Calculated properties

Within r2SCAN meta-GGA, tetragonal Ti2Mn2Ir2GaGe (space group P-4m2) is found to have an interband ε2 (0.5 eV) of 38, an interband ε2 (0.75 eV) of 39, an interband ε2 (1 eV) of 33, an interband ε2 (1.25 eV) of 24, an interband ε2 (1.5 eV) of 22 and an interband ε2 (2 eV) of 19.
orthorhombic Ca2CuNiN2 (space group Pmmm) was studied in r2SCAN meta-GGA, where its interband ε2 (0.5 eV) equals 1.3, its interband ε2 (0.75 eV) equals 1.6, its interband ε2 (1 eV) equals 4.1, its interband ε2 (1.25 eV) equals 4.0, its interband ε2 (1.5 eV) equals 4.1 and its interband ε2 (2 eV) equals 4.6.
Within r2SCAN meta-GGA, cubic ZrRhIrZn (space group F-43m) is found to have an interband ε2 (3 eV) of 16 and an interband ε2 (5 eV) of 15.
CaSc2MgZn4 (space group R-3m) was studied in r2SCAN meta-GGA, where its interband ε2 (0.5 eV) equals 64, its interband ε2 (0.75 eV) equals 36, its interband ε2 (1 eV) equals 21, its interband ε2 (1.25 eV) equals 15, its interband ε2 (1.5 eV) equals 14 and its interband ε2 (2 eV) equals 15.
tetragonal ScFeSi (space group I4/mmm) was studied in r2SCAN meta-GGA, where its interband ε2 (3 eV) equals 12 and its interband ε2 (5 eV) equals 7.8.
monoclinic Y2In2Ga (space group C2/m) was studied in r2SCAN meta-GGA, where its interband ε2 (3 eV) equals 15 and its interband ε2 (5 eV) equals 8.4.
BaCu2In (space group R-3m) was studied in r2SCAN meta-GGA, where its interband ε2 (3 eV) equals 4.6 and its interband ε2 (5 eV) equals 3.6.
tetragonal TiCo4Si2 (space group P4_2/mnm) was studied in r2SCAN meta-GGA, where its interband ε2 (0.5 eV) equals 59, its interband ε2 (0.75 eV) equals 44, its interband ε2 (1 eV) equals 35, its interband ε2 (1.25 eV) equals 34, its interband ε2 (1.5 eV) equals 31 and its interband ε2 (2 eV) equals 28.